Computed values

CrHfAs2 (P-3m1, trigonal), +1% biaxial strain in the (0001) plane | N12 | V/N: 17.0 Å³ per atom
MgIn2SnN4 (I-42m, tetragonal) | DFT-PBEsol | computed lowest direct bandgap: 0.301 eV
Ba3InO5 (I4/mcm, tetragonal) | DFT-PBEsol | bulk elastic modulus: 70 GPa
Cd2Sn2AsP3 (C2, monoclinic) | DD-r2SCANH | computed bandgap energy: 0.96 eV
V2PtGa (P4/mmm) | DFT-PBEsol | wavenumber of the lowest-lying optical phonon at the Brillouin zone centre (negative if imaginary): 142.1 cm^-1 | e-ph resistivity at 300 K (I ∥ ab): 23.20 micro-ohm cm | phonon-limited electrical resistivity ρc at 300 K: 47.37 micro-ohm cm | electron-phonon coupling constant λ: 0.665 | electron mean free path (EMFP) at 300 K: 3.072 nm
Ge3C (P3m1) | DFT-HSE06 | N(E) within ~0.2 eV of EF: 0.116 states/eV per atom
ScBiSbInO6 (R3, rhombohedral) | DFT-r2SCAN | formation enthalpy: -2.04 eV atom⁻¹
K2C4N4IBr (C2/m) | DFT-PBEsol | average distance from I to its 2 nearest neighbors: 2.258 Å | average distance from Br to its 2 nearest neighbors: 2.099 Å